Simulation summary

| Compound | Case | Method | Remark | Initial-state In 1s core-level binding energy shift relative to the In average in the defect-free film [eV] | Initial-state In 1s core-level binding energy shift relative to the same atom in the defect-free structure [eV] |
|---|---|---|---|---|---|
| amorphous In-Ga-Zn oxide (In:Ga:Zn = 4:2:3) | In atom (with a share of the trapped electrons; neighbours O at 2.09, 2.16 and 2.33 Å; nearest metal Zn at 2.63 Å; 4.2 Å from the defect) at interstitial H (charge -1; as a hydroxyl; nearest metals Ga at 2.2 Å, Zn at 2.2 Å, Ga at 2.5 Å, Zn at 2.6 Å and In at 3.1 Å) | r²SCAN | not checked against measurements; a learned potential made the glass; metals trap two of the electrons, and in HSE06 such forms are almost never as stable as charge +1; includes a lasting rearrangement of the glass; without the cell's charged background, about 0.2 eV higher per unit of positive charge; with the core hole its sign may differ | 0.58 | 0.35 |
| amorphous 3:1:2 indium-gallium-zinc oxide | In atom (bonded to 5 O; to 6 O without the defect; 2.37 Å from the defect) at an O vacancy (charge 0; the missing O was bonded to 3 In and 1 Zn; nearest metals Zn at 1.5 Å, In at 2.0 Å, In at 2.4 Å, In at 2.7 Å and In at 3.4 Å) | r²SCAN | not checked against measurements; a learned potential made the glass; includes a lasting rearrangement of the glass; with the core hole its sign may differ | 0.30 | 0.56 |
| underdense amorphous InGaZnO4 of density 5.53 g/cm³ | In atom (bonded to 5 O; 3.23 Å from the defect) at interstitial H (charge +1; as a hydroxyl; nearest metals Ga at 2.3 Å, In at 2.8 Å, In at 2.9 Å, In at 3.2 Å and In at 3.3 Å) | r²SCAN | not checked against measurements; a learned potential made the glass; without the cell's charged background, about 0.2 eV higher per unit of positive charge; with the core hole its sign may differ | -0.08 | 0.17 |
| amorphous 5:1:3 indium-gallium-zinc oxide | In atom (bonded to 6 O; 3.85 Å from the defect) at interstitial H (charge -1; as H on metal; nearest metals In at 1.9 Å, In at 1.9 Å, In at 2.5 Å, In at 2.8 Å and Zn at 3.3 Å) | r²SCAN | not checked against measurements; a learned potential made the glass; usually not the lowest form at this charge; without the cell's charged background, about 0.2 eV higher per unit of positive charge; with the core hole its sign may differ | 0.10 | -0.12 |
| amorphous InZnO_x (In/Zn = 5/1) | In atom (bonded to 6 O; 3.99 Å from the defect) at an O vacancy (charge 0; the missing O was bonded to 4 In; nearest metals In at 2.0 Å, In at 2.1 Å, In at 2.3 Å, In at 2.4 Å and In at 3.5 Å) | r²SCAN | not checked against measurements; a learned potential made the glass; it may ionize in a larger cell; with the core hole its sign may differ | -0.02 | 0.08 |
| non-crystalline In2O3 | In atom (bonded to 5 O; 3.91 Å from the defect) at an O vacancy (charge +2; the missing O was bonded to 3 In; nearest metals In at 2.4 Å, In at 2.6 Å, In at 2.8 Å, In at 3.8 Å and In at 3.9 Å) | r²SCAN | not checked against measurements; a learned potential made the glass; without the cell's charged background, about 0.2 eV higher per unit of positive charge; with the core hole its sign may differ | 0.17 | 0.07 |
| amorphous InGaO_x (In/Ga = 3/1) | In atom (bonded to 5 O; to 6 O without the defect; 2.97 Å from the defect) at an O vacancy (charge +2; the missing O was bonded to 4 In; nearest metals In at 2.0 Å, In at 2.2 Å, In at 2.3 Å, In at 3.0 Å and Ga at 3.2 Å) | r²SCAN | not checked against measurements; a learned potential made the glass; without the cell's charged background, about 0.2 eV higher per unit of positive charge; with the core hole its sign may differ | 0.23 | 0.27 |
| amorphous InZnO_x (In/Zn = 1/1) | In atom (with a share of the trapped electrons; neighbours O at 2.11, 2.26 and 2.28 Å; nearest metal In at 3.06 Å; 1.67 Å from the defect) at an O vacancy (charge 0; the missing O was bonded to 4 In; nearest metals In at 1.7 Å, In at 2.2 Å, In at 2.3 Å, In at 2.6 Å and Zn at 3.1 Å) | r²SCAN | not checked against measurements; a learned potential made the glass; includes a lasting rearrangement of the glass; with the core hole its sign may differ | 0.64 | -0.02 |